binary-encounter-Bethe (BEB) theory on Hartree-Fock orbitals with an ωB97M-V threshold predicts that gaseous FeO(OH)2 (name: dihydroxooxoiron) (remark: not checked against measurements; its ionization threshold is unsure) has a total electron-impact ionization cross section at 12 eV of 0.0413 Å² and a total electron-impact ionization cross section at 15 eV of 0.424 Å².

binary-encounter-Bethe (BEB) theory on Hartree-Fock orbitals with an ωB97M-V threshold gives gaseous NiBr2 (name: nickel dibromide) (remark: not checked against measurements) a total electron-impact ionization cross section at 12 eV of 0.193 Å².

binary-encounter-Bethe (BEB) theory on G0W0 levels//ωB97X-D3(BJ) predicts that gaseous CCl3O (name: trichloromethoxy radical) (remark: not checked against measurements) has a total electron-impact ionization cross section at 12 eV of 0.0196 Å², a total electron-impact ionization cross section at 15 eV of 1.29 Å², a total electron-impact ionization cross section at 20 eV of 4.07 Å², a total electron-impact ionization cross section at 30 eV of 8.24 Å², a total electron-impact ionization cross section at 50 eV of 11.9 Å² and a total electron-impact ionization cross section at 70 eV of 12.8 Å².

binary-encounter-Bethe (BEB) theory on G0W0 levels//ωB97X-D3(BJ) gives gaseous Si(OH)(OtBu)3 (name: tris(tert-butoxy)(hydroxy)silane) (remark: not checked against measurements) a total electron-impact ionization cross section at 12 eV of 0.676 Å², a total electron-impact ionization cross section at 15 eV of 4.47 Å², a total electron-impact ionization cross section at 20 eV of 14.3 Å², a total electron-impact ionization cross section at 30 eV of 29.0 Å², a total electron-impact ionization cross section at 50 eV of 41.6 Å² and a total electron-impact ionization cross section at 70 eV of 44.6 Å².

binary-encounter-Bethe (BEB) theory on G0W0 levels//ωB97X-D3(BJ) predicts that gaseous HfCl3(OSiH3) (name: trichloro(siloxo)hafnium) (remark: not checked against measurements) has a total electron-impact ionization cross section at 12 eV of 0.0134 Å², a total electron-impact ionization cross section at 15 eV of 2.32 Å², a total electron-impact ionization cross section at 20 eV of 7.23 Å², a total electron-impact ionization cross section at 30 eV of 13.6 Å², a total electron-impact ionization cross section at 50 eV of 18.6 Å² and a total electron-impact ionization cross section at 70 eV of 19.5 Å².

binary-encounter-Bethe (BEB) theory on G0W0 levels//ωB97X-D3(BJ) predicts that gaseous iPrOH (name: isopropanol) (remark: not checked against measurements) has a total electron-impact ionization cross section at 12 eV of 0.102 Å², a total electron-impact ionization cross section at 15 eV of 0.885 Å², a total electron-impact ionization cross section at 20 eV of 3.13 Å², a total electron-impact ionization cross section at 30 eV of 6.69 Å², a total electron-impact ionization cross section at 50 eV of 9.79 Å² and a total electron-impact ionization cross section at 70 eV of 10.6 Å².

binary-encounter-Bethe (BEB) theory on G0W0 levels//ωB97X-D3(BJ) predicts that gaseous CrOCl3 (name: trichlorooxochromium) (remark: not checked against measurements) has a total electron-impact ionization cross section at 12 eV of 0.0665 Å², a total electron-impact ionization cross section at 15 eV of 1.52 Å², a total electron-impact ionization cross section at 20 eV of 4.94 Å², a total electron-impact ionization cross section at 30 eV of 9.52 Å², a total electron-impact ionization cross section at 50 eV of 13.4 Å² and a total electron-impact ionization cross section at 70 eV of 14.3 Å².

binary-encounter-Bethe (BEB) theory on G0W0 levels//ωB97X-D3(BJ) predicts that gaseous SiH2BrI (name: bromoiodosilane) (remark: not checked against measurements) has a total electron-impact ionization cross section at 12 eV of 0.913 Å², a total electron-impact ionization cross section at 15 eV of 3.26 Å², a total electron-impact ionization cross section at 20 eV of 6.85 Å², a total electron-impact ionization cross section at 30 eV of 11.1 Å², a total electron-impact ionization cross section at 50 eV of 13.6 Å² and a total electron-impact ionization cross section at 70 eV of 13.5 Å².

binary-encounter-Bethe (BEB) theory on Hartree-Fock orbitals with an ωB97M-V threshold predicts that gaseous GaH2(OMe) (name: dihydrido(methoxo)gallium) (remark: not checked against measurements) has a total electron-impact ionization cross section at 12 eV of 0.193 Å², a total electron-impact ionization cross section at 15 eV of 0.955 Å² and a total electron-impact ionization cross section at 20 eV of 2.61 Å².

binary-encounter-Bethe (BEB) theory on G0W0 levels//ωB97X-D3(BJ) predicts that gaseous ClNO (name: nitrosyl chloride) (remark: not checked against measurements) has a total electron-impact ionization cross section at 12 eV of 0.0785 Å², a total electron-impact ionization cross section at 15 eV of 0.906 Å², a total electron-impact ionization cross section at 20 eV of 2.14 Å², a total electron-impact ionization cross section at 30 eV of 4.19 Å², a total electron-impact ionization cross section at 50 eV of 6.02 Å² and a total electron-impact ionization cross section at 70 eV of 6.50 Å².

binary-encounter-Bethe (BEB) theory on G0W0 levels//ωB97X-D3(BJ) gives gaseous Ge(CH2tBu)Cl3 (name: trichloro(neopentyl)germane) (remark: not checked against measurements) a total electron-impact ionization cross section at 12 eV of 0.207 Å², a total electron-impact ionization cross section at 15 eV of 3.13 Å², a total electron-impact ionization cross section at 20 eV of 9.67 Å², a total electron-impact ionization cross section at 30 eV of 18.9 Å², a total electron-impact ionization cross section at 50 eV of 26.1 Å² and a total electron-impact ionization cross section at 70 eV of 27.3 Å².

binary-encounter-Bethe (BEB) theory on G0W0 levels//ωB97X-D3(BJ) predicts that gaseous BCl3 (name: boron trichloride) (remark: not checked against measurements) has a total electron-impact ionization cross section at 12 eV of 0.0145 Å², a total electron-impact ionization cross section at 15 eV of 1.16 Å², a total electron-impact ionization cross section at 20 eV of 3.95 Å², a total electron-impact ionization cross section at 30 eV of 7.81 Å², a total electron-impact ionization cross section at 50 eV of 10.9 Å² and a total electron-impact ionization cross section at 70 eV of 11.4 Å².